CaIr2GaSi (001) surface (space group P4/nmm, #129) by r²SCAN => specific surface energy 1.6 J/m2
Ba2SrY2Cu2PtO10 (space group C2/m, #12), temperature: 300 by Boltzmann equation in the hybrid HSE06 (remark: without scattering by spins) => κ_l,avg (HSE06, T = 300 K) 3.18 W/(m·K), lattice contribution to the thermal conductivity at 300 K, minimized over direction (Boltzmann equation, HSE06 hybrid functional) 2.43 W/(m·K), max/min LTC anisotropy at 300 K (DFT-HSE06 + BTE) 1.49
Sc4SnS2 (space group Cmcm, #63) by r²SCAN => mass density 4.19 g/cm3, energy above the convex hull of competing phases 19 meV atom⁻¹, E_coh 5.09 eV atom⁻¹, total density of states (TDOS) at E_F 0.61 per eV per atom
SrSmCoO4 (space group I4mm, #107) by r²SCANh => V/N 12 Å³/atom
Cu2MgSiS4 (space group I-42m) by r²SCAN => lattice thermal conductivity along the most conductive direction at 300 K (BTE, r2SCAN) 6.32 W/(m·K)
La2YC6 (space group C2/m, #12) by optB86b-vdW => magnetization M 0.0 Bohr magnetons per atom
Al5As3Se3 (space group Pmm2) by r²SCANh => calculated lowest direct bandgap 2.18 eV, calculated fundamental gap including spin–orbit effects 2.17 eV, mass density 3.75 g/cm3, energy above the convex hull of competing phases 7 meV atom⁻¹
NaAg2Zn3 (space group P6/mmm) by r²SCAN => incompressibility 67 GPa
Ta4Nb4Re (space group C2/m, #12), spin-orbit: if heavy by the Boltzmann equation for a metal (on r²SCAN's electron-phonon coupling, with PBEsol's spin-orbit correction) => phonon contribution to the electrical resistivity at 300 K at the r2SCAN level, with any spin-orbit coupling (SOC) correction included 31.90 uOhm cm, phonon-limited resistivity along the most conductive direction at 300 K 28.02 uOhm cm, resistivity anisotropy ρ_max/ρ_min 1.50, electron MFP at 300 K (r²SCAN, incl. SOC correction if any) 3.6 nm, electron Drude lifetime τ_D at T = 300 K from r2SCAN, with spin–orbit correction if any 7.2 fs, r2SCAN resistivity of a square wire of width 8 nm at 300 K, including any spin-orbit correction 38.6 uOhm cm
RhSnTe (space group P21/c, #14) by r²SCAN+rVV10 => calculated lowest direct bandgap 0.47 eV
Mg2Si (111) surface (space group Fm-3m, #225) by r²SCAN => VBM depth below vacuum 3.4 eV
K2Fe2O(BO3)2 (space group P321, #150) by r²SCAN+U => incompressibility 48 GPa
ordered In1.5Ga0.5O3 (space group R-3, #148) by HSE06, on the structure from r²SCAN => high-frequency dielectric constant (HSE06) 3.98
Y6MgRh2 (space group Immm, #71) by r²SCAN, from the Fermi surface => average plasma frequency 1.57 eV
KBa2Nb3O9 (space group P-3m1, #164) by r²SCAN, from the optical spectrum => plasma frequency of the Drude term 3.81 eV
Ca5CuO6 (space group C2/m, #12) by r²SCAN+U (remark: without LO-TO splitting) => ω_max(Γ) 500 cm^-1